PtGe$_{32}$Si$_{31}$ (310) surface (P$\bar{4}$3m) by r²SCAN => surface energy 1.4 J/m2
Sc$_5$GeAs$_2$ (Pnma) by r2SCAN+rVV10 (remark: the magnetic order is undecided) => largest atomic moment 0.15 μB, magnetisation 0.06 T, size of the spin polarisation at Fermi level 0.00 %, lead of parallel spins over the best other order 2 meV per magnetic atom
ZrFe2SiC (Cmcm) by r²SCAN => density 6.44 g/cm³, energy above competing phases 99 meV/atom, cohesive energy 5.90 eV/atom, states at Fermi level 0.36 per eV per atom
Nd5AlSe4 (I4/m) by r2SCAN+rVV10 => bulk modulus 71 GPa